Simulation summary

At the MACE-MPA-0 (machine-learned potential) level, Lu2AlGaO6 (R3) shows an incompressibility of 150 GPa.

According to PET-OMat-S (machine-learned potential), the (110) surface of ZrTiGe2Si2 (F222) (8.8 Å film) has a surface energy per unit area of 1.68 J m-2.

According to DFT-PBE, Sb replacing Sn (site 1 of 2) in BeCdP4Sn2 (I-4, no. 82) (site fraction 1/8) has an energy of substitution of 1.27 eV.

At the DFT-PBE level, a neutral Si-on-Ge antisite in C3GeSi4 (P-43m, no. 215) (relative to the pure elements, supercell of 32 atoms) shows a formation energy of -0.38 eV.

According to SevenNet-l3i5 (machine-learned potential), the (001) surface of diamond cubic Si (Fd-3m) (5.5 Å film, hydrogen-capped) has a surface energy γ relative to the bulk crystal and gas-phase H2 of 0.453 J m-2.

At the DFT-PBEsol level, Au replacing Pd (site 1 of 3) in Pd4Pt2Si3 (Amm2, no. 38) (site fraction 1/16) shows an energy of substitution of 1.18 eV.

According to DFT-r2SCAN, a neutral In monovacancy in a sheet of ordered In0.5Ga0.5S (supercell of 36 atoms) has a thickness d from the bottommost to the topmost atom of 5.157 Å, a mean radial displacement of the defect's first coordination shell (positive outward) of -0.401 Å and a maximum host-atom displacement Δr_max of 1.772 Å.

At the DFT-PBE level, MgMnO6Ti2 (R3, no. 146) shows a unit-cell edge length a of 5.127 Å and a lattice parameter c of 14.13 Å.